DFT results

formula  space group  system  method  remark  surface energy [J/m²]  experiment
NaTl  Fd-3m  (001) surface, 11.2 Å film  DFT-PBE  doubtful: it includes the strain energy of another functional's geometry  0.33  -
C5W6  #12  (110) surface plane, slab thickness = 4.4 Å  PET-OMat-S (machine-learned potential)  -  2.08  -
WC-type MoN  P-6m2  (11-20) surface, 7.1 Å film  DFT (LDA)  doubtful: it includes the strain energy of another functional's geometry  2.51  -
wurtzite GaN  P63mc  (10-10) surface, 11.2 Å film  r2SCAN+D3(BJ)  doubtful: it includes the strain energy of another functional's geometry  2.02  -
STa  #187  (11-20) surface plane, slab thickness = 9.8 Å  PET-OMAD-S (machine-learned potential)  -  1.29  -
HgS  #186  (10-10) surface plane, slab thickness = 7.4 Å  PET-OMAD-S (machine-learned potential)  -  0.23  -
ordered InSe0.5S0.5  #31  (100) surface plane, slab thickness = 8.1 Å  PET-OMat-S (machine-learned potential)  -  0.35  -
GeSi3TaW  #38  (010) surface plane, slab thickness = 6.9 Å  PET-OMat-S (machine-learned potential)  -  1.82  -
ordered Ta0.5Nb0.5N  #38  (100) surface plane, slab thickness = 4.4 Å  SCAN  doubtful: it includes the strain energy of another functional's geometry  3.31  -
CNNbTi  #160  (11-20) surface plane, slab thickness = 4.6 Å  DFT-PBEsol  -  3.26  -
sinoite (N2OSi2)  -  (010) surface plane, slab thickness = 11.0 Å  SevenNet-0 (machine-learned potential)  -  2.12  -
BCa3N3  #123  (110) surface plane, slab thickness = 12.5 Å  DFT-PBEsol  -  0.66  -
orthorhombic MgN2Si  #33  (100) surface plane, slab thickness = 5.3 Å  PET-OMat-S (machine-learned potential)  -  1.69  -
Ni2Cu5  C2/m  (001) surface, 14.9 Å film  DFT-r2SCAN  -  2.08  -
AuGaSeTe  #160  (11-20) surface plane, slab thickness = 4.3 Å  PET-OMAD-S (machine-learned potential)  -  0.08  -
B2 AlCo  -  (110) surface plane, slab thickness = 10.1 Å  DFT-r2SCAN  doubtful: it includes the strain energy of another functional's geometry  2.47  -
ordered CdS0.5Se0.5  #31  (100) surface plane, slab thickness = 8.3 Å  PET-OMAD-S (machine-learned potential)  -  0.33  -
GeTe4Zr  #36  (110) surface plane, slab thickness = 7.7 Å  DFT-r2SCAN  doubtful: it includes the strain energy of another functional's geometry  0.56  -
B20 MnSi  #198  (001) surface plane, slab thickness = 8.9 Å  SevenNet-0 (machine-learned potential)  -  1.80  -
HfO4W  #4  (001) surface plane, slab thickness = 15.6 Å  DFT-PBE  -  2.03  -
4H-Cu  P63/mmc  (0001) surface, 14.5 Å film  CHGNet 0.3.0 (machine-learned potential)  -  0.85  Cu (Fm-3m): mean surface energy = 1.78 J/m²
CoMoGe2  P21  (100) surface, 14.5 Å film  DFT-PBE  doubtful: it includes the strain energy of another functional's geometry  1.41  -
hcp Pd  -  (0001) surface plane, slab thickness = 9.1 Å  PW91  -  1.35  Pd (fcc, Fm-3m): mean surface energy = 2.1 J/m²
BaZn2P2  I4/mmm  (101) surface, 11.4 Å film  optB88-vdW  doubtful: it includes the strain energy of another functional's geometry  0.80  -